DFT results

formula  case  theory  remark  result
the reaction Me-amd* + NH3* → HMe-amd* + NH2* on Ir(111)  HMe-amd: N,N'-dimethylacetamidine, Me-amd: N,N'-dimethylacetamidinate  harmonic transition-state theory on RPBE//rev-vdW-DF2  -  log10 k_fwd (s⁻¹ per site, unit coverages) at 200 °C -1.6; log10 k_fwd (s⁻¹ per site, unit coverages) at 300 °C 0.4; log10 k_fwd (s⁻¹ per site, unit coverages) at 400 °C 1.9; log10 of the site-normalized backward rate constant in s⁻¹ at unit coverages, 300 °C 10.7
*Mo(HBr)(NH)Br2 → *Mo(NH)Br2 + *HBr on β-Mo2N(001) (Mo/N-terminated)  -  harmonic transition-state theory on rev-vdW-DF2  this method missed its lab check on barriers; the saddle has no imaginary mode on a rigid slab  log10 of the forward rate constant in s⁻¹ at 200 °C 11.1; log10 of the forward rate constant in s⁻¹ at 300 °C 11.3; log10 of the forward rate constant in s⁻¹ at 400 °C 11.5; log10 of the site-normalized backward rate constant in s⁻¹ at unit coverages, 300 °C 10.1
bond scission of adsorbed CH3CHC that gives CH2CHC* and H* on rhodium (211)  -  harmonic transition-state theory on rev-vdW-DF2  this method missed its lab check on barriers  log10 of the forward rate constant in s⁻¹ at 200 °C 11.2; log10 of the forward rate constant in s⁻¹ at 300 °C 11.4; log10 of the forward rate constant in s⁻¹ at 400 °C 11.6; log10 of the site-normalized backward rate constant in s⁻¹ at unit coverages, 300 °C 7.7
the reaction NH2N* → NHN* + H* on Mo(111)  -  harmonic transition-state theory on optB88-vdW//rev-vdW-DF2  the same calculation in rev-vdW-DF2 missed its lab check on barriers  log10 of the forward rate constant in s⁻¹ at 200 °C 6.4; log10 of the forward rate constant in s⁻¹ at 300 °C 7.6; log10 of the forward rate constant in s⁻¹ at 400 °C 8.5; log10 of the site-normalized backward rate constant in s⁻¹ at unit coverages, 300 °C 2.7
surface reaction (CH3)3CN(a) → CH3C(CH2)(CH3)N(a) + H(a) on the N termination of ε-TaN(10-11)  -  harmonic transition-state theory on r²SCAN+rVV10//rev-vdW-DF2  the same calculation in rev-vdW-DF2 missed its lab check on barriers  log10 of the forward rate constant in s⁻¹ at 200 °C 1.0; log10 of the forward rate constant in s⁻¹ at 300 °C 2.9; log10 of the forward rate constant in s⁻¹ at 400 °C 4.3; log10 of the site-normalized backward rate constant in s⁻¹ at unit coverages, 300 °C -1.7
reaction Ir(PF3)2* → Ir(PF3)* + PF3* on Si-terminated IrSi(011) (axes b < a < c)  -  harmonic transition-state theory on RPBE//rev-vdW-DF2  -  log10 of the forward rate constant in s⁻¹ at 200 °C 1.8; log10 of the forward rate constant in s⁻¹ at 300 °C 3.6; log10 of the forward rate constant in s⁻¹ at 400 °C 5.0; log10 of the site-normalized backward rate constant in s⁻¹ at unit coverages, 300 °C 7.2
cyclo[C(CH(CH3)2)CHCC(CH3)(O)CHCH]_ad → cyclo[C(CH(CH2)(CH3))CHCC(CH3)(O)CHCH]_ad + H_ad on the (10-15) surface of Ru  -  harmonic transition-state theory on rev-vdW-DF2  this method missed its lab check on barriers  log10 of the forward rate constant in s⁻¹ at 200 °C 10.5; log10 of the forward rate constant in s⁻¹ at 300 °C 10.9; log10 of the forward rate constant in s⁻¹ at 400 °C 11.2; log10 of the site-normalized backward rate constant in s⁻¹ at unit coverages, 300 °C 6.5
CH3CCHC(CH2)O* → CH3CCHCCH2* + O* on the Sc/Si-terminated ScSi(010) surface (lattice constants c < a < b)  -  harmonic transition-state theory on r²SCAN+rVV10//rev-vdW-DF2  the same calculation in rev-vdW-DF2 missed its lab check on barriers  log10 of the forward rate constant in s⁻¹ at 200 °C 3.5; log10 of the forward rate constant in s⁻¹ at 300 °C 5.2; log10 of the forward rate constant in s⁻¹ at 400 °C 6.3
surface reaction HI(ads) → H(ads) + I(ads) on Al/Sc-terminated Al3Sc(111)  -  harmonic transition-state theory on optB88-vdW//rev-vdW-DF2  the same calculation in rev-vdW-DF2 missed its lab check on barriers; the saddle is mainly another motion than the bond's breaking  log10 of the forward rate constant in s⁻¹ at 200 °C 12.0; log10 of the forward rate constant in s⁻¹ at 300 °C 12.2; log10 of the forward rate constant in s⁻¹ at 400 °C 12.4; log10 of the site-normalized backward rate constant in s⁻¹ at unit coverages, 300 °C -3.2; reactive sticking coefficient at 300 °C (log10) 0.0
the reaction Ti(NH)Br2* → TiNBr2* + H* on N/Ti-terminated TiN(100)  -  harmonic transition-state theory on r²SCAN+rVV10//rev-vdW-DF2  the same calculation in rev-vdW-DF2 missed its lab check on barriers  log10 of the forward rate constant in s⁻¹ at 200 °C 0.2; log10 of the forward rate constant in s⁻¹ at 300 °C 2.3; log10 of the forward rate constant in s⁻¹ at 400 °C 3.8; log10 of the site-normalized backward rate constant in s⁻¹ at unit coverages, 300 °C 6.9
the reaction CF2CCHCCF* → CCCHCCF2* + F* on Al-terminated θ-CuAl2(001)  -  harmonic transition-state theory on RPBE//rev-vdW-DF2  the saddle has no imaginary mode on a rigid slab; the saddle is mainly another motion than the bond's breaking  log10 of the forward rate constant in s⁻¹ at 200 °C 10.1; log10 of the forward rate constant in s⁻¹ at 300 °C 10.5; log10 of the forward rate constant in s⁻¹ at 400 °C 10.7; log10 of the site-normalized backward rate constant in s⁻¹ at unit coverages, 300 °C -5.3; reactive sticking coefficient at 300 °C (log10) 0.0
elementary step acac* → CH3C(O)CHC(CH2)O* + H* on IrAl(110) terminated by both Al and Ir  acac: acetylacetonate  harmonic transition-state theory on optB88-vdW//rev-vdW-DF2  the same calculation in rev-vdW-DF2 missed its lab check on barriers  log10 of the forward rate constant in s⁻¹ at 200 °C 7.0; log10 of the forward rate constant in s⁻¹ at 300 °C 8.1; log10 of the forward rate constant in s⁻¹ at 400 °C 8.9; log10 of the site-normalized backward rate constant in s⁻¹ at unit coverages, 300 °C 3.5
reaction RuH* + H* → Ru* + H2* on Ru/Si-terminated CsCl-type RuSi(110)  -  harmonic transition-state theory on RPBE//rev-vdW-DF2  a lower path, on which other bonds change too, may exist  log10 k_fwd (s⁻¹ per site, unit coverages) at 200 °C -1.3; log10 k_fwd (s⁻¹ per site, unit coverages) at 300 °C 1.1; log10 k_fwd (s⁻¹ per site, unit coverages) at 400 °C 2.8; log10 of the site-normalized backward rate constant in s⁻¹ at unit coverages, 300 °C 3.8
Br* + NH3* → HBr* + NH2* on Al-terminated Al3Ta(110)  -  harmonic transition-state theory on RPBE//rev-vdW-DF2  a lower minimum lies just before the saddle  log10 k_fwd (s⁻¹ per site, unit coverages) at 200 °C -2.3; log10 k_fwd (s⁻¹ per site, unit coverages) at 300 °C 0.2; log10 k_fwd (s⁻¹ per site, unit coverages) at 400 °C 1.9
CH3NHCCH2(ads) → CH2CNHCH2(ads) + H(ads) on CoSi(100) with mixed Co/Si termination  -  harmonic transition-state theory on r²SCAN+rVV10//rev-vdW-DF2  the same calculation in rev-vdW-DF2 missed its lab check on barriers; the slab's lower magnetic state isn't used  log10 of the forward rate constant in s⁻¹ at 200 °C 4.1; log10 of the forward rate constant in s⁻¹ at 300 °C 5.5; log10 of the forward rate constant in s⁻¹ at 400 °C 6.6; log10 of the site-normalized backward rate constant in s⁻¹ at unit coverages, 300 °C 8.0
C2H4_ads → CH2CH_ads + H_ads on aluminum-terminated Al3Ti(110)  -  harmonic transition-state theory on rev-vdW-DF2  this method missed its lab check on barriers  log10 of the forward rate constant in s⁻¹ at 200 °C 5.3; log10 of the forward rate constant in s⁻¹ at 300 °C 6.7; log10 of the forward rate constant in s⁻¹ at 400 °C 7.7; log10 of the site-normalized backward rate constant in s⁻¹ at unit coverages, 300 °C 6.6; reactive sticking coefficient at 300 °C (log10) -6.2
reaction Al(CH3CH(CH2)CH3)2(CH3CH(CH3)O)* → Al(CH3CH(CH2)CH3)(CH3CH(CH3)O)* + CH3CH(CH2)CH3* on Al-terminated γ-TiAl(110)  -  harmonic transition-state theory on optB88-vdW//rev-vdW-DF2  the same calculation in rev-vdW-DF2 missed its lab check on barriers  log10 of the forward rate constant in s⁻¹ at 200 °C 11.7; log10 of the forward rate constant in s⁻¹ at 300 °C 11.9; log10 of the forward rate constant in s⁻¹ at 400 °C 12.0; log10 of the site-normalized backward rate constant in s⁻¹ at unit coverages, 300 °C 9.6; reactive sticking coefficient at 300 °C (log10) 0.0
the reaction SiBr2I* → SiBrI* + Br* on Si-terminated C54-TiSi2(111)  -  harmonic transition-state theory on r²SCAN+rVV10//rev-vdW-DF2  the same calculation in rev-vdW-DF2 missed its lab check on barriers  log10 of the forward rate constant in s⁻¹ at 200 °C 10.7; log10 of the forward rate constant in s⁻¹ at 300 °C 11.0; log10 of the forward rate constant in s⁻¹ at 400 °C 11.2; log10 of the site-normalized backward rate constant in s⁻¹ at unit coverages, 300 °C 10.2
SiH2_ads → SiH_ads + H_ads on silicon-terminated Mo5Si3(110)  -  harmonic transition-state theory on rev-vdW-DF2  this method missed its lab check on barriers  log10 of the forward rate constant in s⁻¹ at 200 °C 9.5; log10 of the forward rate constant in s⁻¹ at 300 °C 10.0; log10 of the forward rate constant in s⁻¹ at 400 °C 10.4; log10 of the site-normalized backward rate constant in s⁻¹ at unit coverages, 300 °C 7.5
the reaction NiHCl* → NiCl* + H* on Al/Ni-terminated NiAl(110)  -  harmonic transition-state theory on RPBE//rev-vdW-DF2  -  log10 of the forward rate constant in s⁻¹ at 200 °C 10.4; log10 of the forward rate constant in s⁻¹ at 300 °C 10.9; log10 of the forward rate constant in s⁻¹ at 400 °C 11.3; log10 of the site-normalized backward rate constant in s⁻¹ at unit coverages, 300 °C 11.5
the reaction HCN* → CH* + N* on Si-terminated TaSi2(10-12)  -  harmonic transition-state theory on r²SCAN+rVV10//rev-vdW-DF2  the same calculation in rev-vdW-DF2 missed its lab check on barriers  log10 of the forward rate constant in s⁻¹ at 200 °C 3.8; log10 of the forward rate constant in s⁻¹ at 300 °C 5.5; log10 of the forward rate constant in s⁻¹ at 400 °C 6.7; reactive sticking coefficient at 300 °C (log10) 0.0